Simulation summary

Formula, Symmetry, Method, Result
RhSbP, P21/c, r2SCAN meta-GGA, hole effective mass m_h* at 3° to the [10−1] axis 0.25 mₑ; hole effective mass along [010] 0.29 mₑ; hole effective mass m_h* at 3° to the [101] axis 0.65 mₑ
RaPb2C2O6F2, R-3m, r2SCAN+rVV10, ab-plane hole mass 0.90 mₑ
Ta4CeO12, I4/mmm, r2SCAN meta-GGA, "ab-plane hole mass 3.4 mₑ; m*_h,∥c 5.6 mₑ"
Pa2PbO7, R-3m, r2SCAN meta-GGA, "ab-plane hole mass 3.3 mₑ; m*_h,∥c 11 mₑ"
CdSr2RbF8, Pmmm, r2SCAN meta-GGA, hole effective mass along [010] 1.2 mₑ; m_h* along a 9.1 mₑ
VCs2I2Br4, I4/mmm, r2SCAN+U+rVV10, "ab-plane hole mass 1.8 mₑ; m*_h,∥c 0.77 mₑ"
PdAg2F8, P21/c, r2SCAN meta-GGA, effective hole mass along a direction 15° from the a axis 2.6 mₑ; m_h at 15° to the (001) plane normal 7.8 mₑ; hole effective mass along [010] 26 mₑ
Pb9Rb4, P21/m, r2SCAN meta-GGA, hole effective mass along [010] 0.31 mₑ; m_h at 19° to the (001) plane normal 0.40 mₑ; effective hole mass along a direction 19° from the a axis 11 mₑ
Al2LiPN4, I-42m, r2SCAN meta-GGA, "ab-plane hole mass 1.6 mₑ; m*_h,∥c 2.2 mₑ"
Rb2ZrI6O18, R-3, r2SCAN meta-GGA, "ab-plane hole mass 5.0 mₑ; m*_h,∥c 2.2 mₑ"
FeMn2BaSi2O9, C2, r2SCAN+U, "m*_h,∥c 14 mₑ; hole effective mass along [010] 25 mₑ"
HgGeF3, P-1, r2SCAN+rVV10, m_h at 3° to [001] 0.087 mₑ; effective hole mass along a direction 11 degrees from the crystallographic b axis 1.2 mₑ; m_h* (⊥ bc plane) 7.3 mₑ